Computed values

PET-OMat-S (machine-learned potential) predicts that tungsten monophosphide (P6_3/mmc) (at 2.5 GPa, started as wurtzite) has an enthalpy relative to the WC-type phase of 749.0 meV atom⁻¹.